Calculated properties

α-In2Se3-type monolayer of GaInS3 (S-Ga-S-In-S from the bottom), the polar form is the one with its fourfold metal below, lowest form kept from a search in a 1×1 cell, on the polar form's lattice, space group P3m1 by r2SCAN+rVV10 (remark: not checked against measurements; only roughly relaxed, and may have returned to the polar or another known form) -> E − E_polar 3.00 meV per 5-atom cell, magnitude of the electrostatic potential drop across it 1.72 V, geometric thickness (between the outermost planes of atomic centers) 6.09 Å
α-In2Se3-type In2S2Se monolayer ordered S-In-S-In-Se upward, reversed state with the fourfold cation uppermost, in-plane lattice held at the polar value, polar state having the fourfold cation beneath by PBEsol (remark: not checked against measurements) -> E − E_polar 0.10 meV per 5-atom cell, electrostatic potential step ΔV (upper minus lower vacuum) 1.625 V